When VPO5 in C2/c is calculated with HSE, the formation energy is -2.29 eV/atom. When VPO5 (phase not stated) is measured, the formation enthalpy is -1658.5 kJ/mol (298 K).